Simulation summary

Task: estimate the GW (G₀W₀@r2SCAN) result for B3 BeS (-1.5% (111) biaxial strain).
Answer: computed smallest direct gap 7.285 eV

Q: What does hybrid DFT (HSE06) give for MnIrV (P6₃/mmc, #194) (remark: without LO-TO splitting)?
A: The top optical phonon is 274 cm-1.

Q: What does r2SCAN+SOC give for Sr₃BaCl₄Br₄ (I4mm, #107)?
A: The computed smallest direct gap is 4.868 eV.

Q: What does PET-OMat-S (machine-learned potential) give for Ni₃RuLu₂ (R-3m, #166) (-3.6% (10-10) biaxial strain)?
A: The lowest optical phonon at the zone centre (negative if imaginary) is 93.88 cm⁻¹.

Task: estimate the HISS result for Au₃Nb (P4/mmm, #123).
Answer: lowest optical phonon at the zone centre (negative if imaginary) 69.81 cm⁻¹

Task: estimate the DFT (r2SCAN) result for Cd₃Mg₂S₃Se₂ (R3m, #160) (+3% (0001) biaxial strain).
Answer: volume 26.6 Å³/atom

Task: estimate the r2SCAN+SOC result for Cu₅Au₃ (Cmmm, #65) (P = 6 GPa).
Answer: volume 13.3 Å³/atom

Task: estimate the DFT (r2SCAN) result for Hg₂SnSe₂Te (Imm2, #44) (remark: doubtful: it relaxed to a cell whose proportions differ from the given one's by over 8%).
Answer: lowest optical phonon at the zone centre (negative if imaginary) 17.24 cm⁻¹

Task: estimate the DFT (r2SCAN) result for Sr₄P₂ClBr (P2/m, #10) (remark: without LO-TO splitting).
Answer: top optical phonon 270 cm-1

Q: What does DFT (PBEsol) give for In₂ScYN₄ (R-3m, #166) (uniaxially strained by -0.8% along [0001])?
A: The energy relative to the unstrained cell is 0.787 meV/atom and the uniaxial stress, positive in tension is -2.291 GPa.

Q: What does DFT (PBEsol) give for Sc4Cu3Ag (Im-3m)?
A: The bulk modulus is 96 GPa.

Q: What does DFT (PBEsol) give for KIrSe2 (R-3m)?
A: The mean electron mass is 0.30 m_e.